DFT results

Cu3Si2 (R-3m, No. 166); PET-OMat-S (machine-learned potential); E_form 0.07 eV per atom
V2CrMn (Fm-3m); r2SCAN; E_form -0.06 eV per atom